Computed values

α-N in No. 205 | vdW-DF | CBM effective mass 1.93 m_0
Cu3As2O8 in No. 2, uniaxially strained by -2.25% along [100] | PBEsol+DMFT (remark: not the ground state) | largest screened d-shell local moment in the paramagnetic phase 0.893 μ_B | maximum equal-time d-shell moment 0.955 μ_B
HfMnC in No. 189, (0001)-plane biaxial strain: -2.4% | PBEsol+DMFT | largest screened d-shell local moment in the paramagnetic phase 0.386 μ_B | maximum equal-time d-shell moment 1.853 μ_B | quasiparticle mass renormalization 1.387
W2Sn2S5Se3 in P3m1 | rev-vdW-DF2 | DOS within ~0.4 eV of E_F 0.317 states/eV per atom
KInP2S7 in No. 5, at p = 2 GPa | r²SCAN+D3(BJ) (remark: doubtful) | harmonic mean of the directional hole effective masses 1.193 m_0
MnP-type MoAs in No. 62 | MGGAC | reflectance at 589 nm 46.40 % | n(589 nm) 3.194 | k (589 nm) 2.499 | n(193 nm) 2.092 | k (193 nm) 2.617
Y4Ag3Cd in No. 123 | PET-MAD-S 1.6 (machine-learned potential) | VRH shear modulus G 28.72 GPa | E_Hill 75.05 GPa | stiffness matrix element C11 92.82 GPa | stiffness matrix element C12 50.43 GPa | stiffness matrix element C13 50.89 GPa | stiffness matrix element C33 92.41 GPa
ordered Fe3Al2.5Ga1.5 in No. 6 | r2SCAN (remark: doubtful) | magnetization M 0.65 μ_B/atom
LaMnSiN in No. 129, AFM, alternating (110) planes | HSE12 (remark: doubtful: it includes the strain energy of another functional's geometry) | energy referenced to the solution from a ferromagnetic initial guess -157.5 meV per Mn atom
Zn6CAs2 in No. 162, at p = 10 GPa | HSE03 | calculated VBM–CBM gap 0.00 eV
Cd2GaBiO6 in No. 146, using the Mg2GaBiO6 cell parameters | WC | calculated VBM–CBM gap 0.50 eV
BaCa2NP in P4/mmm, at 3 GPa | HSE12s | volume per atom 23.3 A^3/atom
CaCdPH in R-3m, on the lattice of CaZnPH | PBEsol (remark: doubtful: the gap is so narrow that the bands may be inverted) | harmonic mean of the directional hole effective masses 0.234 m_0
TiTa2VS8 in P2/m | LDA | magnetization M 0.09 μ_B/atom
CTe2 in No. 60 | SCAN+rVV10 | energy difference ΔE with respect to the Pa-3 phase 1.00 meV/atom
Zn3SeTe2 in No. 21 | Stillinger-Weber (force field) (remark: doubtful: it relaxed to a cell whose proportions differ from the given one's by over 8%) | volume per atom 24.8 A^3/atom